First-principles data

compound  symmetry  functional  remark  alloy formation enthalpy from the P-3m1 parent compounds Nb2C and Hf2C [meV per atom]
HfNbC  Cm  DFT-PBEsol  doubtful: the cell and its end members may not have kept one structure  12.22